First-principles data

Compound & Symmetry & Case & Theory & Remark & Result \\
\hline
ZrTi6Sn4 & C2/m & - & HSE06 & - & density of states within about 0.4 eV of the Fermi energy 0.690 states/eV per atom \\
Ti5Ge2Sb & I4/mcm & - & PBEsol & doubtful: it relaxed to a cell whose proportions differ from the given one's by over 8% & density of states within about 0.4 eV of the Fermi energy 1.001 states/eV per atom \\
Mn3Co4Al & I4/mmm & - & r2SCAN & - & density of states within about 0.4 eV of the Fermi energy 0.701 states/eV per atom; spin polarisation of the electronic states near the Fermi level 53.42 %; max. atomic spin moment m_s 3.071 μ_B \\
Mg3Ni4P4 & C2/m & neutral missing Mg atom (6-fold site), 33-atom cell & r2SCAN+rVV10 & - & density of states within about 0.4 eV of the Fermi energy 0.404 states/eV per atom \\
Zr3V2C5 & C2/m & - & r2SCAN+D3(BJ)-ATM & - & density of states within about 0.4 eV of the Fermi energy 0.392 states/eV per atom \\
Mn6Co6WGe5 & P-62m & far pair & AM05 & - & density of states within about 0.4 eV of the Fermi energy 0.905 states/eV per atom; spin polarisation of the electronic states near the Fermi level -17.58 %; max. atomic spin moment m_s 2.212 μ_B \\
Ti3Ir2Zn3 & P-62m & neutral Ir antisite on the Ti site, 24-atom cell & r2SCAN+SOC & - & density of states within about 0.4 eV of the Fermi energy 0.531 states/eV per atom \\
Sn6Si5C & Cm & - & N12 & - & density of states within about 0.4 eV of the Fermi energy 0.142 states/eV per atom \\
Mo2GaC MAX phase & - & substitutional Sb on the Mo site, 1 in 16 & HSEsol & - & density of states within about 0.4 eV of the Fermi energy 0.454 states/eV per atom \\
Sr2PdZn5 & P21/m & substitutional Cu on the Zn site (3-fold site), 1 in 20 & HSE06 & - & density of states within about 0.4 eV of the Fermi energy 0.389 states/eV per atom \\
ordered Sr0.75Ca0.25Al2 & R3m & substitutional K on the Sr site (next to 12 Al, 3 Ca and 1 Sr), 1 in 12 & r2SCAN+SOC & - & density of states within about 0.4 eV of the Fermi energy 0.494 states/eV per atom \\
Ti2Mo6CN3 & C2 & neutral Mo-on-Ti antisite, 36-atom cell & r2SCAN+D3(BJ)-ATM & - & density of states within about 0.4 eV of the Fermi energy 0.438 states/eV per atom \\
Hf2Ti2VN5 & R-3m & neutral missing Ti atom, 40-atom cell & PBEsol & - & density of states within about 0.4 eV of the Fermi energy 0.390 states/eV per atom \\
NaCd4As3 & R-3m & substitutional In on the Cd site (4-fold site), 1 in 16 & HSE06 & - & density of states within about 0.4 eV of the Fermi energy 0.095 states/eV per atom \\
Ti5Ru6Zn & C2/m & - & HSE06 & - & density of states within about 0.4 eV of the Fermi energy 0.367 states/eV per atom \\
Ba2AuZn3 & Fmmm & Cd substituting for Au, 1 in 4 & HSEsol & doubtful: it relaxed to a cell whose proportions differ from the given one's by over 8% & density of states within about 0.4 eV of the Fermi energy 0.606 states/eV per atom \\
U2CrN3 & Immm & S substituting for N (next to 2 Cr), 6.67% S & PBEsol & - & density of states within about 0.4 eV of the Fermi energy 1.352 states/eV per atom; spin polarisation of the electronic states near the Fermi level 28.07 %; total spin magnetic moment of the cell 8.025 μ_B; max. atomic spin moment m_s 0.840 μ_B \\
Zn3GaO4 & I-42m & neutral Ga antisite on the Zn site (site 2 of 2), 32-atom cell & r2SCAN+D4 & - & density of states within about 0.4 eV of the Fermi energy 0.116 states/eV per atom \\
TiMo4 & R-3m & substitutional Ag on the Ti site, 1 in 7 & HSE06 & - & density of states within about 0.4 eV of the Fermi energy 0.511 states/eV per atom \\
MgSc2In & Cmcm & substitutional Zn on the In site, 1 in 12 & HSE06 & - & density of states within about 0.4 eV of the Fermi energy 0.541 states/eV per atom \\
Zr3GaC & Cmcm & - & PBEsol & - & density of states within about 0.4 eV of the Fermi energy 0.684 states/eV per atom; ω_max(Γ) of the simulation cell 566.8 1/cm \\
MnAl & Pm-3m & substitutional Re on the Mn site, 1 in 16 & LDA & - & density of states within about 0.4 eV of the Fermi energy 0.988 states/eV per atom; spin polarisation of the electronic states near the Fermi level -69.71 %; total spin magnetic moment of the cell 27.72 μ_B; max. atomic spin moment m_s 1.962 μ_B \\
Mn3Fe2Si3 & P63/mcm & - & LDA & - & density of states within about 0.4 eV of the Fermi energy 1.188 states/eV per atom; spin polarisation of the electronic states near the Fermi level -2.47 %; max. atomic spin moment m_s 0.606 μ_B \\
MgTi2C & P63/mmc & neutral Ti vacancy, 32-atom cell & TM & - & density of states within about 0.4 eV of the Fermi energy 0.768 states/eV per atom \\
HfPd9Sn2 & P4/mmm & - & r2SCAN+SOC & - & density of states within about 0.4 eV of the Fermi energy 0.231 states/eV per atom \\
PtTiNb2S8 & P3m1 & - & r2SCAN+D3(BJ) & - & density of states within about 0.4 eV of the Fermi energy 0.350 states/eV per atom \\
Nb2WMoSe8 & P-6m2 & - & mBEEF & - & density of states within about 0.4 eV of the Fermi energy 0.399 states/eV per atom \\
La4YCu5 & P4/mmm & substitutional K on the La site (14-fold site), 12.5% K & LDA & - & density of states within about 0.4 eV of the Fermi energy 0.920 states/eV per atom \\
Ta2CN & P-6m2 & neutral interstitial B, 32-atom cell & optB88-vdW & - & density of states within about 0.4 eV of the Fermi energy 0.389 states/eV per atom \\
WVS3Se & P3m1 & neutral missing vanadium atom (next to 3 S and 3 Se), 36-atom cell & rVV10 & doubtful: the cells may differ in a second way, such as a distortion that only some of them made, so their differences needn't come from the stated change & density of states within about 0.4 eV of the Fermi energy 0.335 states/eV per atom; spin polarisation of the electronic states near the Fermi level -4.96 %; total spin magnetic moment of the cell 2.925 μ_B \\
ordered TaW0.5Mo0.5 & F-43m & - & HISS & - & density of states within about 0.4 eV of the Fermi energy 0.625 states/eV per atom \\
Nb6Fe7 & R-3m & - & PBEsol & - & density of states within about 0.4 eV of the Fermi energy 1.190 states/eV per atom; spin polarisation of the electronic states near the Fermi level -6.96 %; max. atomic spin moment m_s 1.270 μ_B \\